Q: What does DFT (PBEsol) give for EuGeN2 (space group P3m1, #156) (ε_[1-100] = +1.2%, uniaxial) (remark: doubtful)?
A: The average DOS within approximately ±0.2 eV of the Fermi level is 0.862 states/eV per atom and the spin polarization near the Fermi level is 87.33 %.

Q: What does DFT (PBE) give for SrPbTi2O6 (space group Imm2) (-1.5% uniaxial strain along [001])?
A: The highest Γ-point phonon frequency of the simulation cell is 794.3 cm^-1, the strain energy is 1.197 meV per atom and the uniaxial stress (tension positive) is -2.039 GPa.

Q: What does GFN1-xTB (tight binding) give for WMo2ReS8 (space group P-6m2) (+1% uniaxial strain along [11-20])?
A: The average DOS within approximately ±0.4 eV of the Fermi level is 0.207 states/eV per atom, the strain energy is 0.626 meV per atom and the uniaxial stress (tension positive) is 1.167 GPa.

Task: estimate the rev-vdW-DF2 result for hexagonal GeSb4Te7 (space group P-3m1, #164) (+1.5% (0001) biaxial strain).
Answer: length of lattice vector a 4.367 Å, lattice parameter c 23.27 Å, mass density 6.275 g/cm³, mean NN distance 3.049 Å, shortest center-to-vertex distance in the Sb coordination polyhedron 3.039 Å and longest center-to-vertex distance in the Sb coordination polyhedron 3.204 Å
Experiment gives unstrained GeSb4Te7 (hexagonal, P-3m1) a = 4.21, c = 23.65 Å. Experiment gives unstrained GeSb4Te7 (trigonal, P-3m1) a density of 6.503 g/cm³ (calculated from lattice parameters).

Q: What does DFT (PBE) give for M'-TaYO4 (space group P2/c, #13) (external pressure of 2.5 GPa)?
A: The longest center-to-vertex distance in the Y coordination polyhedron is 2.534 Å and the dilatation ΔV/V is -1.878 %.

Q: What does B3LYP give for FeTeSe (space group Pmn21) (+1.5% uniaxial strain along [010], other dimensions held)?
A: The calculated band gap is 1.70 eV.

Q: What does PET-OMat-S (machine-learned potential) give for CuZnO2 (space group P-4m2) (+3% biaxial strain in the (001) plane, other dimensions held)?
A: The strain energy is 17.09 meV per atom and the mean biaxial stress (tension positive) is 7.125 GPa.

Task: estimate the DFT (PBEsol) result for B6N3AsP2 (space group Cm, #8).
Answer: shortest center-to-vertex distance in the B coordination polyhedron 1.559 Å and longest center-to-vertex distance in the B coordination polyhedron 1.907 Å

Q: What does DFT (PBEsol) give for AlNaCs2F6 (space group Fm-3m, #225) (remark: doubtful)?
A: The directionally averaged hole effective mass (harmonic mean) is 4.847 m_0.

Q: What does rSCAN give for Ti8C5 (space group R-3m, #166) (external pressure of 4 GPa)?
A: The average DOS within approximately ±0.4 eV of the Fermi level is 0.465 states/eV per atom.

Task: estimate the rigid-ion Morse (force field) result for ZnO.
Answer: B0 151 GPa
In experiments on it, the bulk modulus is 144 GPa.

Q: What does PBE+U give for Mn4Fe3PtO12 (space group P-1, #2)?
A: The calculated band gap on the k-point mesh, which may exceed the true gap (0 if below 0.1 eV) is 1.11 eV.